First-principles data

DFT (r2SCAN) predicts that trigonal KLi3Nb4O8 (space group P-3m1, trigonal) has a largest {hkl} Wulff area fraction of 64 %, an elongation of the Wulff shape of 1 and an E_form (5 nm NP) of -2.433 eV/atom.
DFT (r2SCAN) predicts that orthorhombic Ce3Zr9C8N4 (space group Pmm2, orthorhombic) (face: (2 1 0)) has a largest {hkl} Wulff area fraction of 59 % and a flatness of the minimum-surface-energy crystal shape of 2.24.
r²SCAN+rVV10 gives orthorhombic Sc5As4Se (space group Immm, orthorhombic) (remark: 97% if the elements aren't told apart) a largest {hkl} Wulff area fraction of 63 %.
DFT (r2SCAN) gives Mg2Pt2SnO6(OH)4 (space group R-3) (remark: with most of the surface rearranged) a largest {hkl} Wulff area fraction of 80 %, a flatness of the minimum-surface-energy crystal shape of 1 and an elongation of the Wulff shape of 2.89.
DFT (r2SCAN) predicts that monoclinic Mg2V4O9 (space group C2/c, monoclinic) (remark: 32% if the elements aren't told apart) has a largest {hkl} Wulff area fraction of 22 %.
r²SCAN+rVV10 predicts that monoclinic Cs2RbBi2Ta3O12 (space group Cm, monoclinic) has a largest {hkl} Wulff area fraction of 62 %.
DFT (r2SCAN) gives trigonal KCr24S36 (space group P-3m1, trigonal) a largest {hkl} Wulff area fraction of 85 %, a flatness of the minimum-surface-energy crystal shape of 11.74 and an elongation of the Wulff shape of 1.
DFT (r2SCAN) predicts that trigonal Ti19GeS36 (space group P-3m1, trigonal) has a largest {hkl} Wulff area fraction of 73 %, a flatness of the minimum-surface-energy crystal shape of 8.09, an elongation of the Wulff shape of 1 and an E_form (5 nm NP) of -1.449 eV/atom.
r²SCAN+rVV10 gives orthorhombic TbLuBr3 (space group Pbam, orthorhombic) a largest {hkl} Wulff area fraction of 71 %, a flatness of the minimum-surface-energy crystal shape of 1.01, an elongation of the Wulff shape of 5.33 and an E_form (5 nm NP) of -1.620 eV/atom.
DFT (r2SCAN) gives monoclinic Rb7Bi4Hf3TaO18 (space group Pm, monoclinic) a largest {hkl} Wulff area fraction of 66 %.
r²SCAN+rVV10 gives K2MgSiS4 (space group Fddd) a largest {hkl} Wulff area fraction of 50 %, a flatness of the minimum-surface-energy crystal shape of 1.11, an ECS sphericity of 0.80 and an E_form (5 nm NP) of -1.310 eV/atom.
DFT (r2SCAN) predicts that rhombohedral KHf4N5 (space group R-3m, rhombohedral) has a largest {hkl} Wulff area fraction of 51 %, an elongation of the Wulff shape of 1, an ECS sphericity of 0.72 and an E_form (5 nm NP) of -1.587 eV/atom.
DFT (r2SCAN) predicts that PbGd8O13 (space group R-3m) has a largest {hkl} Wulff area fraction of 86 % and an elongation of the Wulff shape of 1.
DFT (r2SCAN) predicts that monoclinic Ti2ClF7 (space group C2/c, monoclinic) (remark: with most of the surface rearranged) has a largest {hkl} Wulff area fraction of 61 %, a flatness of the minimum-surface-energy crystal shape of 1.33, an elongation of the Wulff shape of 1.08 and an ECS sphericity of 0.85.
DFT (r2SCAN) gives triclinic Tl2BiO(BO3) (space group P-1, triclinic) a largest {hkl} Wulff area fraction of 65 %, a flatness of the minimum-surface-energy crystal shape of 4.65, an elongation of the Wulff shape of 1.25 and an E_form (5 nm NP) of -1.466 eV/atom.
DFT (r2SCAN) gives trigonal Fe2Ni7 (space group P-31m, trigonal) (remark: 62% if the elements aren't told apart) a largest {hkl} Wulff area fraction of 41 %.
DFT (r2SCAN) predicts that hexagonal KW3Si6N12 (space group P-62m, hexagonal) has a largest {hkl} Wulff area fraction of 89 %, a flatness of the minimum-surface-energy crystal shape of 15.57, an elongation of the Wulff shape of 1 and an ECS sphericity of 0.35.
DFT (r2SCAN) gives triclinic RbSr2La2BiCu3O10 (space group P-1, triclinic) a largest {hkl} Wulff area fraction of 85 %, a flatness of the minimum-surface-energy crystal shape of 9.78, an elongation of the Wulff shape of 1.17 and an ECS sphericity of 0.42.
DFT (r2SCAN) gives triclinic KTl3Zn2B4O10 (space group P1, triclinic) a largest {hkl} Wulff area fraction of 56 %.
DFT (r2SCAN) predicts that monoclinic KHf3TaSb2S12 (space group P2, monoclinic) has a largest {hkl} Wulff area fraction of 65 %.
DFT (r2SCAN) predicts that triclinic CdSe3I2 (space group P-1, triclinic) has a largest {hkl} Wulff area fraction of 37 %.
r²SCAN+rVV10 predicts that hexagonal Gd2O3 (space group P6_3mc, hexagonal) has a largest {hkl} Wulff area fraction of 53 %, an elongation of the Wulff shape of 1 and an E_form (5 nm NP) of -3.562 eV/atom.
DFT (r2SCAN) gives triclinic Cs8Co3MnW2Re2N14 (space group P1, triclinic) a largest {hkl} Wulff area fraction of 56 %.
DFT (r2SCAN) predicts that monoclinic GeNb6O16 (space group Cc, monoclinic) has a largest {hkl} Wulff area fraction of 47 %.
DFT (r2SCAN) gives trigonal Ti19Ge2S36 (space group P-3m1, trigonal) a largest {hkl} Wulff area fraction of 74 %, a flatness of the minimum-surface-energy crystal shape of 6.65, an elongation of the Wulff shape of 1 and an E_form (5 nm NP) of -1.412 eV/atom.
DFT-PBEsol predicts that trigonal CsLuSc2Zr2N6 (space group P-3m1, trigonal) has a largest {hkl} Wulff area fraction of 81 %, an elongation of the Wulff shape of 1 and an ECS sphericity of 0.46.
DFT (r2SCAN) gives trigonal Mn2GaCrS4 (space group P-3m1, trigonal) a largest {hkl} Wulff area fraction of 90 % and an elongation of the Wulff shape of 1.
r²SCAN+U gives triclinic Na4Ni7O16 (space group P-1, triclinic) a largest {hkl} Wulff area fraction of 43 %.
r²SCAN+rVV10 gives rhombohedral KSc4Zr6C9F2 (space group R-3m, rhombohedral) a largest {hkl} Wulff area fraction of 59 %, an elongation of the Wulff shape of 1 and an E_form (5 nm NP) of -1.131 eV/atom.
r²SCAN+rVV10 predicts that tetragonal Ga2BiSb (space group I-42d, tetragonal) (remark: 55% if the elements aren't told apart) has a largest {hkl} Wulff area fraction of 41 %.
DFT (r2SCAN) gives TlTa8W6Si14N35 (space group P-6) a largest {hkl} Wulff area fraction of 95 %, a flatness of the minimum-surface-energy crystal shape of 32.68, an elongation of the Wulff shape of 1 and an ECS sphericity of 0.22.
r²SCAN+rVV10 predicts that monoclinic RbY4TaO9 (space group P2_1/m, monoclinic) has a largest {hkl} Wulff area fraction of 50 % and a flatness of the minimum-surface-energy crystal shape of 1.54.